Calculated properties

Ag2Pd5 in C2/c by v2-sregTM → near-Fermi-level density of states (DOS, window half-width ≈ 0.4 eV) 1.300 states/eV per atom
NbWMo6 in P4/mmm by HSE06 → near-Fermi-level density of states (DOS, window half-width ≈ 0.4 eV) 0.379 states/eV per atom
Al2VTi in P4/mmm, neutral vacant Al site (Va_{Al}), supercell size: 36 atoms by r2SCAN → near-Fermi-level density of states (DOS, window half-width ≈ 0.4 eV) 0.751 states/eV per atom
Au4Y3Si4 in Immm, Ag substituting for Au (Ag_{Au}) (3-fold site), dopant: Ag, 12.5% by PBEsol → near-Fermi-level density of states (DOS, window half-width ≈ 0.4 eV) 0.386 states/eV per atom
Zr2Ta2MoC5 in C2/m, neutral Mo-on-Ta antisite, 30-atom cell by HSE03 → near-Fermi-level density of states (DOS, window half-width ≈ 0.4 eV) 0.227 states/eV per atom
Cr2Ti3Si3 in P63/mcm, Nb substituting for Ti (Nb_{Ti}), substituted fraction x = 1/12 by v2-sregTM → near-Fermi-level density of states (DOS, window half-width ≈ 0.4 eV) 0.780 states/eV per atom
Fe3Ti2Sc in P4/mmm, Ta substituting for Ti (Ta_{Ti}), substituted fraction x = 1/8 by PBEsol → near-Fermi-level density of states (DOS, window half-width ≈ 0.4 eV) 0.692 states/eV per atom
Nb4Ru8LiIn3 in Pm-3m by PBEsol → near-Fermi-level density of states (DOS, window half-width ≈ 0.4 eV) 0.603 states/eV per atom, enthalpy of mixing ΔH_mix from the Fm-3m end members NbRu2Li and NbRu2In 15.68 meV per atom
La2Cu4AlSn3 in P-4m2 by mBEEF → near-Fermi-level density of states (DOS, window half-width ≈ 0.4 eV) 0.387 states/eV per atom
Pd3IrGe2Si2 in Pm, As substituting for Ge (As_{Ge}) (site 2 of 2), dopant: As, 25% by HSE06 → near-Fermi-level density of states (DOS, window half-width ≈ 0.4 eV) 0.212 states/eV per atom
LaNiIn in P31m, Au substituting for Ni (6-fold site), 1 in 9 by r2SCAN+rVV10 → near-Fermi-level density of states (DOS, window half-width ≈ 0.4 eV) 0.662 states/eV per atom
Ir3PtNi4Si8 in Pm by HSE06 → near-Fermi-level density of states (DOS, window half-width ≈ 0.4 eV) 0.174 states/eV per atom
In7Cu3 in Im-3m, neutral Cu-on-In antisite defect (Cu_{In}) (4-fold site), supercell size: 40 atoms by r2SCAN → near-Fermi-level density of states (DOS, window half-width ≈ 0.4 eV) 0.361 states/eV per atom
PtCo2Ir in P4/nmm, Ag substituting for Pt (Ag_{Pt}), substituted fraction x = 1/8 by PBEsol → near-Fermi-level density of states (DOS, window half-width ≈ 0.4 eV) 1.403 states/eV per atom, spin polarization P close to the Fermi level -13.29 %, cell spin magnetic moment 27.1 μ_B, maximum local spin moment 1.699 μ_B
InPtTi6 in Pm-3, neutral O interstitial (O_{i}), supercell size: 32 atoms by r2SCAN+D3(BJ)-ATM → near-Fermi-level density of states (DOS, window half-width ≈ 0.4 eV) 1.027 states/eV per atom
Ga2ZnY in P4/mmm, neutral vacant Y site (Va_{Y}), supercell size: 32 atoms by PBEsol → near-Fermi-level density of states (DOS, window half-width ≈ 0.4 eV) 0.383 states/eV per atom